Computed values

At the HSE06 level, the point defect As_O in α-Al2O3 (R-3c) (charge-neutral, 1 unpaired spin) shows a distance between As and its 2 nearest Al neighbours of 2.14 Å, an As–Al bond-stretching stiffness for each of the 2 Al atoms closest to As of 20.1 eV/Å², a d(As–Al) for the 3rd–4th nearest Al atoms of 2.27 Å and an As–Al stretching force constant for the 3rd to 4th nearest Al atoms of 10.9 eV/Å².